First-principles data

DFT-r2SCAN run on Mg4Sb2S (I-4m2, no. 119) finished: density = 3.31 g/cc, energy relative to the most stable decomposition products = 74 meV per atom, atomization energy per atom = 2.90 eV/atom